{"formula": "InGaAlN₃", "sg": "Cc", "case": "Zn replacing In (Zn(In)), 1 in 6", "xc": "PBEsol", "calculated widest gap near the Fermi level [eV]": 1.758, "calculated gap between filled and empty levels [eV]": 0.000}
{"formula": "In₃GaN₂As₂", "sg": "Amm2", "case": "Si replacing Ga (Si(Ga)), 1 in 4", "xc": "HSE06", "density of states within about 0.4 eV of the Fermi level [states/eV per atom]": 0.083}
{"formula": "GaSnBi", "sg": "I4mm", "case": "(100) face, 12.0 Å film", "xc": "PBEsol", "surface energy [J/m2]": 0.49}
{"formula": "InClBr₂", "sg": "P1", "case": "2D sheet, 1 layer", "xc": "r2SCAN+D3(BJ)", "cleavage energy [J/m2]": 0.17}
{"formula": "Ti₂Mo₂Rh", "sg": "I4/mmm", "case": "(110) face, 8.8 Å film", "xc": "vdW-DF", "remark": "doubtful: it includes the strain energy of another functional's geometry", "surface energy [J/m2]": 2.31}
{"formula": "Co4PdAl5", "sg": "P4/mmm", "xc": "MACE-MPA-0 (machine-learned potential)", "energy of formation [eV/atom]": -0.65}
{"formula": "GaGeSe", "sg": "R3̄m", "case": "neutral vacancy on the Ga sublattice (V(Ga)), 24-atom cell, from the pure elements", "xc": "PET-OMat-S+D3(BJ) (machine-learned potential)", "defect formation energy [eV]": 2.31}
{"formula": "CoNi2Zn", "sg": "I4/mmm", "case": "(100) surface, 5.3 Å film", "xc": "r2SCAN", "surface energy [J/m2]": 2.02}
{"formula": "TaVSi", "sg": "Pnma", "case": "(001) surface, 15.7 Å film", "xc": "SCAN+rVV10", "density of states within about 0.2 eV of the Fermi level [states/eV per atom]": 0.552}
{"formula": "K₃Ag₃Sb₂", "sg": "R3̄m", "xc": "r2SCAN", "shear modulus (Hill average) [GPa]": 10.76, "Young's modulus (Hill average) [GPa]": 27.71, "elastic constant C11 [GPa]": 38.59, "elastic constant C12 [GPa]": 12.67, "elastic constant C13 [GPa]": 13.38, "elastic constant C33 [GPa]": 39.78}
{"formula": "L12 Fe3Ga", "sg": "Pm-3m", "xc": "PBEsol", "density of states within about 0.4 eV of the Fermi level [states/eV per atom]": 0.676, "spin polarisation near the Fermi level [%]": -14.32, "largest spin moment on one atom [μB]": 2.344, "experimental value": "Fe3Ga (Fm-3m): ordered moment = 1.5 μB (for Fe, 298 K, site A)"}
{"formula": "Ba₂ZrRuO₆", "sg": "Fm3̄m", "case": "neutral vacancy on the Ba sublattice (V(Ba)), 30-atom cell", "xc": "PBEsol", "density of states within about 0.4 eV of the Fermi level [states/eV per atom]": 0.292, "spin polarisation near the Fermi level [%]": 1.99, "net spin moment of the cell [μB]": 7.75, "largest spin moment on one atom [μB]": 1.406}
{"formula": "YFeIrSi2", "sg": "I-4m2", "case": "Mn substituting for Fe, 1 in 5", "xc": "r2SCAN", "substitution energy [eV]": -0.52}
{"formula": "MoNiCu₂", "sg": "P4mm", "case": "(110) face, 7.3 Å film", "xc": "HSE12s", "remark": "doubtful: it includes the strain energy of another functional's geometry", "surface energy [J/m2]": 2.01}
{"formula": "Ga₅Al₂As₆Sb", "sg": "R3m", "case": "Sn replacing Al (Sn(Al)) (next to 4 As), 1 in 6", "xc": "PBEsol", "remark": "doubtful: it relaxed to a cell whose proportions differ from the given one's by over 8%", "substitution energy [eV]": 1.40}
{"formula": "Li₂MgGeTe₄", "sg": "I4̄", "case": "Br replacing Te (Br(Te)), 1 in 16", "xc": "PBEsol", "net spin moment of the cell [μB]": 1, "largest spin moment on one atom [μB]": 0.223}